Task: estimate the DFT (r2SCAN) result for MnIr5 in P2/m.
Answer: smallest iridium–iridium separation d_min 2.69 Å and first-neighbor distance r(Mn–Ir) 2.69 Å

Task: estimate the DFT (r2SCAN) result for La2ZnSnS5 in Cmc2_1.
Answer: number of electrons in occupied 5d states per La atom 1.7, number of electrons in occupied 4f states per La atom 0.2, occupied La 4f band centre relative to the VBM -2.39 eV, number of electrons in occupied 3d states per Zn atom 10, occupied Zn 3d band centre relative to the VBM -7.05 eV and number of electrons in occupied 5s states per Sn atom 1.9

Task: estimate the DFT (r2SCAN) result for Y3Rh9GeB2 in P-3m1.
Answer: net magnetization 0.070 T and Fermi-level spin polarization -40 %

Q: What does DFT (r2SCAN) give for YZr7 in Fm-3m?
A: The C11 is 104 GPa, the C12 is 69.4 GPa and the C44 is 46.2 GPa.

Q: What does hybrid DFT (HSE06) give for CrV2Cl6 in P-1?
A: The largest magnitude of the magnetisation integrated over one Cr-centred atomic sphere is 3.44 μB and the largest magnitude of the magnetisation integrated over one V-centred atomic sphere is 2.48 μB.

Q: What does hybrid DFT (HSE06) give for C16H28Mg3N2O24 in P-1?
A: The calculated lowest direct bandgap is 4.48 eV and the calculated E_g (with SOC) is 4.48 eV.

Q: What does DFT (r2SCAN) give for BiAmV2O8 in I-4m2?
A: The total magnetic moment per atom is 0.00 μB per atom.

Task: estimate the DFT (r2SCAN) result for SrAu2Al3 in C2/m.
Answer: atomic volume 21.4 Å³/atom

Task: estimate the DFT (r2SCAN) result for recoil-free γ-ray resonance absorption by ruthenium-99 in ZrRuZn2 in Pmmn.
Answer: Ru isomer shift relative to Ru metal -0.21 mm/s, nuclear quadrupole coupling constant of ruthenium 0.45 mm/s, principal component of the electric field gradient at the ruthenium site 5.83 ×10²¹ V/m² and EFG asymmetry parameter η at the Ru site 0.03

Q: What does r²SCAN with spin–orbit coupling give for VAtO5 in Cc?
A: The SOC-induced valence-band spin splitting is 10 meV, the valence-band spin-splitting coefficient α is 0.09 eV Å, the energy separation of the spin-split conduction bands is 16 meV and the spin-splitting coefficient α_CB is 0.45 eV Å.

Q: What does r²SCAN+rVV10 give for CuZn2GaTe4 in I-42m?
A: The C11 is 77.5 GPa, the C12 is 43.5 GPa, the C13 is 43.5 GPa, the C33 is 77.6 GPa, the C44 is 35.8 GPa and the C66 is 36.1 GPa.

Q: What does DFT (r2SCAN) give for UBC in Cmcm?
A: The mean U Bader volume is 16.8 Å3, the mean B Bader volume is 7.7 Å3 and the mean C Bader volume is 11.9 Å3.

Task: estimate the DFT (r2SCAN) result for TaRh2Zn in I4/mmm.
Answer: ε″ (interband, 0.5 eV) 18, ε″ (interband, 0.75 eV) 22, ε″ (interband, 1 eV) 30, ε″ (interband, 1.25 eV) 24, ε″ (interband, 1.5 eV) 18 and ε″ (interband, 2 eV) 16

Task: estimate the r²SCAN+rVV10 result for K2Ac2US6 in C2/m.
Answer: ΔE_f -2.04 eV atom⁻¹

Task: estimate the DFT (r2SCAN) result for Ti5Mn4Cu in P4/mmm.
Answer: ΔE_f -0.12 eV atom⁻¹

Q: What does r²SCAN+U give for SrMn3(PO4)3 in Imma?
A: The largest on-site spin moment (sphere-integrated) is 4.23 μB and the energy difference E_non-AM − E_AM between the most stable non-altermagnetic and altermagnetic orders is -6.9 meV per magnetic atom.

Q: What does r²SCAN+rVV10 give for In4GaS6 in Cc?
A: The number of electrons in occupied 3p states per S atom is 4.6 and the centroid of the occupied S 3p PDOS (E_F = 0) is -3.88 eV.

Task: estimate the DFT (r2SCAN) result for YSc2IO8 in Cmmm.
Answer: mean Y Bader volume 12.4 Å3, mean Sc Bader volume 8.7 Å3, mean I Bader volume 8.3 Å3 and mean O Bader volume 14.1 Å3

Task: estimate the DFT (r2SCAN) result for SrS2 in I4/mcm.
Answer: principal component of the electric field gradient at the strontium site -0.46 ×10²¹ V/m², EFG asymmetry parameter η at the Sr site 0.00, magnitude of C_Q(Sr) 3.36 MHz, max. NQR freq. (Sr) 0.560 MHz, principal component of the electric field gradient at the sulfur site 26.6 ×10²¹ V/m² and EFG asymmetry parameter η at the S site 0.01

Q: What does DFT (r2SCAN) give for Na2BeSiO4 in P2_1/c?
A: The first-neighbor distance r(Be–O) is 1.60 Å, the first-neighbor distance r(Si–O) is 1.61 Å and the first-neighbor distance r(Na–O) is 2.30 Å.

Q: What does DFT (r2SCAN) give for KBaBiPoO6 in P21/m?
A: The mean K Bader volume is 19.2 Å3, the mean Ba Bader volume is 23.0 Å3, the mean Bi Bader volume is 15.9 Å3, the mean Po Bader volume is 12.3 Å3 and the mean O Bader volume is 15.1 Å3.

Q: What does r²SCAN shifted to the HSE06 gap with spin–orbit coupling give for Sr2ZnBiAs in Cmc2_1?
A: The n(0) is 3.22, the ion-clamped dielectric constant is 10.3, the refractive index at 589 nm is 3.85, the long-wavelength birefringence is 0.418, the Δn at 589 nm is 0.153 and the optical absorption edge at 1 μm⁻¹ (direct transitions only) is 1.18 eV.

Q: What does DFT (r2SCAN) give for Zr5Au3 in P6_3/mcm?
A: The average Bader charge of Zr is 1.27 e and the average Bader charge of Au is -2.12 e.

Task: estimate the DFT (r2SCAN) result for Cu8GeS6 in Pmn2_1.
Answer: mean Cu Bader volume 12.9 Å3, mean Ge Bader volume 11.6 Å3 and mean S Bader volume 20.4 Å3

Q: What does DFT (r2SCAN) give for SrRhPd2B in P4/mmm?
A: The absorption cross section per unit volume of a small sphere in water from 400 to 700 nm is 18 μm²/μm³ and the absorption cross section per unit volume of a small sphere in water from 700 to 1350 nm is 3.8 μm²/μm³.

Q: What does DFT (r2SCAN) give for La2Ni3CuGa4 in P-4m2?
A: The atomic volume is 17.6 Å³/atom.

Q: What does hybrid DFT (HSE06) give for PdSO4 in P4_2/m?
A: The calculated lowest direct bandgap is 3.79 eV and the calculated E_g (with SOC) is 3.56 eV.

Q: What does r²SCAN+rVV10 shifted to the HSE06 gap give for Tl3TmSc2Se6 in C2/m?
A: The n(0) is 2.87, the ion-clamped dielectric constant is 8.25, the refractive index at 589 nm is 3.23, the long-wavelength birefringence is 0.145, the Δn at 589 nm is 0.241 and the optical absorption edge at 1 μm⁻¹ (direct transitions only) is 2.36 eV.

Q: What does DFT (r2SCAN) give for TiP-type ZrAs in P63/mmc?
A: The unscreened free-carrier plasma energy ħω_p is 2.98 eV, the lowest bare plasma energy over all polarisations is 2.33 eV, the energy of the lowest plasmon mode is 18.68 eV, the quasi-static Q_LSPR (−ε_1/ε_2) at 633 nm is 0.18, the solar energy absorption of an opaque layer is 46 % and the luminous transmittance of a 10 nm thick film is 34 %.

Q: What does DFT (r2SCAN) give for Mn2Rh5AlB2 in P4/mbm?
A: The atomic volume is 12.4 Å³/atom.

Task: estimate the r²SCAN+rVV10 result for PrH2Cl in R-3m.
Answer: m_e* 1.20 m0

Task: estimate the r²SCAN shifted to the HSE06 gap result for Cs2CdFe(CN)6 in Fm-3m.
Answer: n(0) 1.71, ion-clamped dielectric constant 2.93, refractive index at 589 nm 1.74, Abbe value 39, optical absorption edge at 1 μm⁻¹ (direct transitions only) 5.96 eV and calculated offset of the absorption onset above the band gap 0.25 eV